crystal & system & method & remark & result \\
\hline
methylated amorphous SiO2 with 2.8 Si-CH3/nm² and 1.4 OH/nm² (model of SiOCH) & reaction [C4H9O3P]H* + MoCl5 → [C4H9O3P]MoCl4* + HCl at a full inhibitor layer of butylphosphonic acid (bound by BuPO3H2 + OH* → PC4H10O3* + H2O; 0.7 per nm²), lateral cell area 1.45 nm², under 10 Pa of gas & transition-state theory on rev-vdW-DF2//r2SCAN+rVV10 & not checked against measurements; a chelated product may be lower; one patch of a glass that a learned potential made; the slab may have a lower form; with estimated vibrations & lg(r_net / s⁻¹) per site, competing pathways excluded, T = 250 °C 2.7; lg(r_net / s⁻¹) per site, competing pathways excluded, T = 400 °C 2.4; lg(r_net / s⁻¹) per site, competing pathways excluded, T = 550 °C 2.0 \\
amorphous InGaZnO4 of low density (5.53 g/cm³) & Zn atom (neighbours O at 1.82, 1.93 and 2.02 Å; nearest metal Zn at 2.54 Å; 3.91 Å from the defect) at an O vacancy holding one H (charge 0; as H on metal; the missing O was bonded to 3 In and 1 Ga; nearest metals Ga at 1.9 Å, In at 2.6 Å, In at 2.6 Å, In at 3.2 Å and Ga at 3.2 Å) & HSE06 on r2SCAN geometries & not checked against measurements; a learned potential made the glass; the isotropic part lacks core polarization; this form is never the stable one in HSE06 & A_iso(⁶⁷Zn) 118 MHz; ⁶⁷Zn hyperfine tensor eigenvalue closest to zero 105 MHz; intermediate-magnitude principal value of the ⁶⁷Zn hyperfine tensor 107 MHz; ⁶⁷Zn HFC tensor principal value of greatest magnitude 142 MHz \\